DFT results

polar Pca2₁ phase of HfO2 with 3.12 cat.% Be and compensating vacancies on 1.56% of O sites, stress-free, one quasi-random Hf31BeO63 cell by GGA-PBEsol -> mean static permittivity (at fixed strain) 22.3, static permittivity along the long axis a (at fixed strain) 19.6, static permittivity along b (at fixed strain) 24.5, static permittivity along the polar axis c (at fixed strain) 22.9
polar Pca2₁ phase of HfO2 with 12.5 cat.% Fe and compensating vacancies on 3.12% of O sites, stress-free, one quasi-random Hf28Fe4O62 cell by HSE -> mean static permittivity (at fixed strain) 22.4, static permittivity along the long axis a (at fixed strain) 19.2, static permittivity along b (at fixed strain) 22.8, static permittivity along the polar axis c (at fixed strain) 25.3
rutile TiO2 with 7 Sn for Ti in 8 formula units, one quasi-random cell, stress-free, space group Immm, the ideal rutile cell's axes a ≤ b, single domain at 0 K and fixed strain by r²SCAN+rVV10 with PBEsol's Born charges and ε∞ (remark: this method missed its lab check; undoped rutile TiO2 comes out much too soft) -> mean static permittivity 16.0, static permittivity along a 17.1, static permittivity along b 17.1, static permittivity along c 13.8
monoclinic (P21/c) HfO2 with Ba on 6.25% of the cation sites and compensating vacancies on 3.12% of the O sites, stress-free, one quasi-random Hf30Ba2O62 cell by HSE -> mean static permittivity (at fixed strain) 18.6, lowest principal static permittivity (at fixed strain) 15.6, middle principal static permittivity (at fixed strain) 18.5, highest principal static permittivity (at fixed strain) 21.6
La,Gd-codoped polar orthorhombic (Pca2_1) HfO2 with La on 6.25% and Gd on 6.25% of the cation sites and compensating vacancies on 3.12% of the O sites, stress-free, one quasi-random Hf28La2Gd2O62 cell by r²SCAN+rVV10 -> mean static permittivity (at fixed strain) 23.3, static permittivity along the long axis a (at fixed strain) 19.8, static permittivity along b (at fixed strain) 23.5, static permittivity along the polar axis c (at fixed strain) 26.4
tetragonal (P42/nmc) Hf0.5Zr0.5O2 with Mg on 6.25% of the cation sites and compensating vacancies on 3.12% of the O sites, stress-free, one quasi-random Hf15Zr15Mg2O62 cell by HSE (remark: the same calculation in r2SCAN+rVV10 missed its lab check; the tetragonal cell is distorted, and is tetragonal only on average) -> mean static permittivity (at fixed strain) 30.0, lowest principal static permittivity (at fixed strain) 20.0, middle principal static permittivity (at fixed strain) 30.5, highest principal static permittivity (at fixed strain) 39.5
polar Pca2₁ phase of ZrO2 with 6.25 cat.% Mg and compensating vacancies on 3.12% of O sites, (001) film at 0% biaxial strain, one quasi-random Zr30Mg2O62 cell by r²SCAN+rVV10 (remark: not checked against measurements; the polar phase is strongly distorted; linear only in small fields) -> mean static permittivity (at fixed strain) 34.1, static permittivity normal to the film (at fixed strain) 51.5, static permittivity along the long axis a (at fixed strain) 22.2, static permittivity along b (at fixed strain) 28.6, static permittivity along the polar axis c (at fixed strain) 51.5
polar Pca2₁ phase of ZrO2 with 9.38 cat.% Pb and compensating vacancies on 4.69% of O sites, stress-free, one quasi-random Zr29Pb3O61 cell by GGA-PBEsol -> mean static permittivity (at fixed strain) 29.6, static permittivity along the long axis a (at fixed strain) 24.8, static permittivity along b (at fixed strain) 28.5, static permittivity along the polar axis c (at fixed strain) 35.4